formula	space group	system	observed	functional	remark	enthalpy of formation [eV per atom]
NbSnS4	P2/m, #10	-	-	r²SCAN+D3(BJ)	-	-0.86
Ga2Te3 (gallium(III) telluride)	Cc, #9	-	Ga2Te3 (α, F-43m): formation enthalpy = -239 kJ/mol, or -0.495 eV/atom	PET-MAD-S 1.6 (machine-learned potential)	-	-0.42
Mg2In3AlO8	R-3m, #166	-	-	MACE-MPA-0 (machine-learned potential)	-	-2.25
antifluorite Li2Se	Fm-3m	-	formation enthalpy = -434.1 kJ/mol (298 K, average of two measurements, calorimetry)	DFT-PBEsol	-	-1.25
1T-tin disulfide	-	2D slab, 1-layer	-	r²SCAN+D3(BJ)	doubtful: it includes the strain energy of another functional's geometry	-0.54
HgLiTe	Pnma, #62	-	-	PET-OMAD-S (machine-learned potential)	-	-0.45
Mg6Sb2PAs	C2/m, #12	-	-	PET-OMat-S (machine-learned potential)	-	-0.36
Ni2Cu3Al5	Cm, #8	-	-	PET-OMat-S (machine-learned potential)	-	-0.38
CsRbMnHgF6	F-43m, #216	-	-	DFT-PBE	-	-2.36
Cs4SnPb3Cl12	Im-3m	-	-	PBE+D3(BJ)	doubtful: it includes the strain energy of another functional's geometry	-1.76
Mg2CdZn2O5	Cm	-	-	DFT-r2SCAN	-	-2.05
ScSbTe3	P2/m, #10	-	-	DFT (LDA)	-	-0.65
W2Mo2TeS3Se4	Pm, #6	-	-	PBE+D3(BJ)	-	-0.70
LiAgCl2	Pmmn	-	-	DFT-PBE	-	-1.17
MoReS2Te2	Cm, #8	-	-	optB86b-vdW	doubtful: it includes the strain energy of another functional's geometry	-0.35
InGaAl2Se6	P1, #1	-	-	RPBE+D3	-	-0.74